| compound | space group | method | result |
|---|---|---|---|
| trigonal Ba6RhPdAu | #163 | r2SCAN | gold electric field gradient (V_zz) -2.01 ×10²¹ V/m²; quadrupole asymmetry parameter for gold 0.00 |
| hexagonal U3TiSb5 | #193 | r2SCAN+rVV10 | titanium electric field gradient (V_zz) -4.19 ×10²¹ V/m²; quadrupole asymmetry parameter for titanium 0.00; magnitude of the Ti quadrupole coupling constant 25.0 MHz; highest Ti NQR frequency 5.36 MHz |
| monoclinic Ba2PtAg | #11 | r2SCAN | platinum electric field gradient (V_zz) 12.0 ×10²¹ V/m²; quadrupole asymmetry parameter for platinum 0.10 |
| monoclinic IrSbSe | #14 | r2SCAN | iridium electric field gradient (V_zz) 5.95 ×10²¹ V/m²; quadrupole asymmetry parameter for iridium 0.96; magnitude of the Ir quadrupole coupling constant 117 MHz; highest Ir NQR frequency 67.2 MHz |
| tetragonal La6PtAg | #139 | r2SCAN | platinum electric field gradient (V_zz) -6.48 ×10²¹ V/m²; quadrupole asymmetry parameter for platinum 0.00 |
| monoclinic AuZn2Ga | #11 | r2SCAN | gold electric field gradient (V_zz) 20.3 ×10²¹ V/m²; quadrupole asymmetry parameter for gold 0.64; magnitude of the Au quadrupole coupling constant 269 MHz; highest Au NQR frequency 143 MHz |
| hexagonal AuTaS2 | #187 | r2SCAN | gold electric field gradient (V_zz) -39.3 ×10²¹ V/m²; quadrupole asymmetry parameter for gold 0.00; magnitude of the Au quadrupole coupling constant 520 MHz; highest Au NQR frequency 260 MHz |
| orthorhombic Y6AlSe4 | #63 | r2SCAN+rVV10 | aluminum electric field gradient (V_zz) 1.39 ×10²¹ V/m²; quadrupole asymmetry parameter for aluminum 0.36; magnitude of the Al quadrupole coupling constant 4.94 MHz; highest Al NQR frequency 1.45 MHz |